Task: estimate the r2SCAN result for the (021) surface of α-PbO2 in Pbcn.
Answer: surface formation energy 1.04 J m⁻²

Q: What does r²SCAN+rVV10 give for CuHg₂GaTe₄ (copper mercury gallium telluride) in I-4 (temperature: 300) (remark: without scattering by electrons)?
A: The phonon thermal conductivity κ_ph in the direction where it is highest, from the Boltzmann equation with r2SCAN at room temperature is 1.29 W/m-K, the isotopically pure average lattice thermal conductivity at room temperature (r2SCAN, BTE) is 1.29 W/m-K, the lattice contribution to the thermal conductivity along a at room temperature (Boltzmann transport, r2SCAN functional) is 1.28 W/m-K, the r2SCAN lattice thermal conductivity κ_L in the b direction at room temperature from the phonon Boltzmann equation is 1.28 W/m-K and the lattice thermal conductivity κ_L in the c direction at room temperature from the phonon BTE with the r2SCAN functional is 1.29 W/m-K.